According to GGA-PBEsol, neutral interstitial boron in SnGa3Zn4La2 [P-4m2, #115] (30-atom supercell, referenced to the pure elements) has a formation energy of 2.68 eV. At the WC level, AlIr2Mo [P4/mmm, #123] shows a density of states within about 0.2 eV of the Fermi level of 0.313 states/eV per atom and a mean Fermi velocity of 6.633 10⁵ m/s.